{"formula": "CuZr", "sg": "Pm-3m", "case": "+4.5% uniaxial strain along [111]", "xc": "AM05", "density of states within about 0.2 eV of the Fermi level [states/eV per atom]": 1.394, "mean Fermi velocity [10⁵ m/s]": 2.946}